* cubic PbO<sub>2</sub> (plumbic oxide) (space group Fm-3m): HSE06 with spin-orbit coupling band gap by HSE06 with spin-orbit coupling 0.00 eV, inversion energy by HSE06 (negative if inverted) -0.15 eV
* trigonal Ba<sub>5</sub>Bi<sub>6</sub>O<sub>18</sub> (space group P321): r²SCAN bulk modulus 115 GPa
* RaThHg2Pb2 (space group P-6m2): PBEsol with the coupling to phonons Sommerfeld coefficient γ 2.15 mJ/(mol K²)
* orthorhombic Ba<sub>3</sub>SrZr<sub>4</sub>O<sub>12</sub> (space group Cmcm): r²SCAN net magnetic moment 0.00 μB per atom
* Ti3N2 (space group Pnma): r²SCAN formation energy -1.66 eV per atom
* monoclinic Ba<sub>2</sub>Sr<sub>2</sub>AsPH<sub>2</sub> (space group P2<sub>1</sub>): r²SCAN electronic permittivity by r2SCAN 6.71
* (10-11)-oriented trigonal MgTa<sub>3</sub>N<sub>4</sub> surface (space group P-3m1): r²SCAN surface energy 2.18 J/m²
* SrMg30NiO32 (space group P4/mmm): r2SCAN+U volume 9.6 Å³ per atom
* hexagonal PbLa<sub>4</sub>Si<sub>3</sub>O<sub>13</sub> (space group P6<sub>3</sub>): r²SCAN formation energy -3.34 eV per atom
* monoclinic Mg<sub>2</sub>Zr<sub>3</sub>N<sub>5</sub> (space group C2/m): r2SCAN+rVV10 net magnetic moment 0.00 μB per atom
* hexagonal Ti<sub>3</sub>GeN<sub>2</sub> (space group P6<sub>3</sub>/mmc): r2SCAN with the coupling to phonons Sommerfeld coefficient γ in r2SCAN, with any correction for spin-orbit coupling 9.03 mJ/(mol K²)
* Sb3O3(BO3) (space group P63/m): HSE06 formation energy -1.57 eV per atom
* tetragonal NiPtAl<sub>2</sub>Si<sub>2</sub> (space group P-4m2): r²SCAN width of the clear window above the lowest plasmon 0.00 eV, width of the hyperbolic range of photon energy 0.00 eV, chroma C* 29, lightness L* 59, redness a* 27, yellowness b* -10
* Ti<sub>2</sub>AlC MAX phase, spin-orbit: if heavy: phonons alone in r2SCAN, at 300 K phonon-limited resistivity at 300 K in r2SCAN, with any correction for spin-orbit coupling 11.14 μΩ cm, mean free path of electrons at 300 K in r2SCAN, with any correction for spin-orbit coupling 15.7 nm
* orthorhombic KMgAlAs<sub>2</sub> (space group Cccm): HSE06 calculated least direct gap 2.30 eV, density 3.08 g/cm³, energy above competing phases -17 meV/atom
* Ni2GeO4 (space group Fd-3m), start: r²SCAN: spin-polarised G0W0@r2SCAN margin from the conduction edge up to the lowest empty d level by G0W0 from r2SCAN 0.86 eV
* tetragonal Zr<sub>6</sub>N<sub>5</sub> (space group P4/mmm): PBEsol logarithmic mean energy of the phonons that couple 23.5 meV, London penetration depth without defects 56 nm, coherence length without defects 27 nm, spread of the superconducting gap over the Fermi surface 35 %, product of λ and the phonons' mean square energy 966 meV²
* monoclinic Sb<sub>2</sub>S<sub>5</sub> (antimonic sulfide) (space group P2<sub>1</sub>/c): r2SCAN+rVV10 volume 25.0 Å³ per atom
* Li4Bi3 (space group Pmmm): vdW-DF3-opt2 density 6.91 g/cm³, energy above competing phases 28 meV/atom, states at Fermi level 0.30 per eV per atom
* rhombohedral CdCN<sub>2</sub> (cadmium carbodiimide) (space group R-3m): a photodiode's simulation (drift-diffusion, with HSE06's gap and AMSET on r2SCAN's bands) photodiode bandwidth 1.32 GHz, bandwidth-efficiency product 1.31 GHz, saturation current density 157.2 A/cm², quantum efficiency at 248 nm 99 %
* Mo2SiAs (space group P-6m2), (11-23) surface: r²SCAN surface energy 2.16 J/m²
* hexagonal LiMgTa<sub>2</sub>S<sub>4</sub>Cl (space group P-6c2): HSE06 calculated band gap 1.11 eV
* tetragonal Ti<sub>2</sub>Re<sub>3</sub>Al<sub>2</sub> (space group I4/mmm): r²SCAN volume 14.7 Å³ per atom
* cubic LiRuAlSi (space group F-43m): r²SCAN density 5.32 g/cm³, cohesive energy 4.47 eV/atom, states at Fermi level 0.607 per eV per atom